amorphous In-Ga-Zn oxide (In:Ga:Zn = 2:1:1), O atom (bonded to 1 In, 1 Ga and 2 Zn; 2.74 Å from the defect) at interstitial H (charge -1; as H on metal; nearest metals Zn at 1.6 Å, Ga at 1.8 Å, In at 3.0 Å, In at 3.2 Å and Zn at 3.3 Å) / r²SCAN (remark: not checked against measurements; a learned potential made the glass; usually not the lowest form at this charge; without the cell's charged background, about 0.2 eV higher per unit of positive charge; with the core hole its sign may differ) / initial-state O 1s binding-energy shift (relative to its element's mean in the defect-free film): -0.28 eV / initial-state O 1s binding-energy shift (relative to the same atom without the defect): -0.08 eV